When Ga₂In₂N₅Y [Imm2] (constrained to the ScIn₂Ga₂N₅ lattice) is calculated with hybrid DFT (HSE06), the calculated Eg^dir is 1.927 eV. When chalcopyrite CuGaSe₂ is calculated with DFT (r2SCAN), the calculated Eg^dir is 0.565 eV. As measured, it has a band gap of 1.7 eV (chalcopyrite, direct). We ran rVV10+SOC on AsHSr [P2₁/m] and found that its calculated Eg^dir is 0.554 eV. We ran HSE06+D3 on HfS₂Se₂Zr [Cm] (+3% strain along the [010] axis, no transverse cell relaxation) and found that its calculated Eg^dir is 1.541 eV, its E(ε) − E(0) is 8.115 meV per atom and its axial stress under uniaxial loading (tensile positive) is 3.562 GPa. When Ba₃O₄Pt [I4/mmm] ((001) plane strained biaxially by +0.5%) is calculated with DD-r2SCANH, the calculated Eg^dir is 3.701 eV. We ran HSE06+D3(BJ) on BrI₅P₃Rh₃ [P31m] and found that its calculated Eg^dir is 0.477 eV and its hole effective mass (harmonic mean over directions) is 0.430 mₑ. We ran hybrid DFT (HSE06) on BaCuSe₃Y [Cmcm] and found that its calculated Eg^dir is 2.114 eV. We ran GW (G₀W₀@HSE06) on NaS [P-1] and found that its calculated Eg^dir is 4.408 eV.